At the DFT (r2SCAN) level, CaAu₂ in No. 74 (remark: not checked against measurements) shows an open-sheet share of the Fermi surface area of 94 % and a Se,closed/SFS (area ratio, closed electron pockets to total Fermi surface) of 5 %.